DFT-PBEsol run on CaRhGe3 (I4mm), Cd substituting for Ca, 1 in 5 finished: substitution energy E_sub = 2.87 eV
TPSS run on Al2GeSe (I-42d), I_{Se}, 1 in 10 (remark: doubtful: it includes the strain energy of another functional's geometry) finished: substitution energy E_sub = 2.26 eV